First-principles data

crystal, space group, functional, barrier height E_hop for site-to-site electron hopping [eV]
zircon (ZrSiO4), -, r2SCAN meta-GGA, 0.19
NdBrF2, R-3m, r2SCAN+rVV10, 0.07